Calculated properties

KCe2Te4Se2 (space group C2/m)
functional: r2SCAN+rVV10
volume: 32.8 Å³ per atom

Ba5Sr2Ag (space group Pbam)
functional: r2SCAN meta-GGA
mean Bader charge (Ba): 0.27 e
mean Bader charge (Sr): 0.31 e
mean Bader charge (Ag): -1.86 e

C32H26N2O12 (space group P-1)
functional: r2SCAN + SOC
valence spin splitting: 0.00 meV
valence spin splitting coefficient α: 0.00 eV Å
conduction spin splitting: 0.00 meV
conduction spin splitting coefficient α: 0.00 eV Å

Ba(SH)2 (space group P-3m1)
functional: r2SCAN+rVV10
electron mass (in the ab plane): 0.70 m_e
electron mass (along c): 0.59 m_e

GeAs4Te7 (space group P-3m1)
functional: r2SCAN+rVV10
electrons per atom (filled shells, As 4p): 3.0
band centre from the valence band top (filled shells, As 4p): -4.27 eV
electrons per atom (filled shells, Te 5s): 1.9
band centre from the valence band top (filled shells, Te 5s): -11.29 eV
electrons per atom (filled shells, Te 5p): 4.1
band centre from the valence band top (filled shells, Te 5p): -2.92 eV

TiTaCAs (space group P63mc)
functional: r2SCAN meta-GGA
colour CIELAB (L*): 74
colour CIELAB (a*): 3
colour CIELAB (b*): 1
colour CIELAB (C*): 3

Y2CoPtSi4 (space group Amm2)
functional: r2SCAN meta-GGA
interband ε2 (0.5 eV): 53
interband ε2 (0.75 eV): 33
interband ε2 (1 eV): 24
interband ε2 (1.25 eV): 18
interband ε2 (1.5 eV): 16
interband ε2 (2 eV): 12

Na3LiI4 (space group Cmmm)
functional: r2SCAN+rVV10
calculated least direct gap: 4.56 eV
calculated band gap with spin-orbit coupling: 4.23 eV

ZnFe2F6 (space group P21/c)
functional: r2SCAN+U shifted to the HSE06 gap
refractive index at long wavelengths: 1.51
electronic permittivity: 2.29
refractive index at 589 nm: 1.52
birefringence at long wavelengths: 0.032
birefringence at 589 nm: 0.033
Abbe number: 63

HfZrO4 (space group P-4m2)
functional: r2SCAN shifted to the HSE06 gap
onset of direct absorption at 1 per μm: 6.04 eV
calculated onset above band gap: 0.08 eV
onset of direct absorption at 10 per μm: 6.22 eV
direct absorption at 589 nm: 0.00 per μm
efficiency of an ideal solar cell 0.5 μm thick by direct absorption: 0.0 %

HfTeSe (space group P3m1)
functional: r2SCAN+rVV10
interband ε2 (3 eV): 3.8
interband ε2 (5 eV): 8.7

Sr2CrNpO6 (space group I4/m)
functional: r2SCAN+U
distance to the next valence band of its spin: 0.62 eV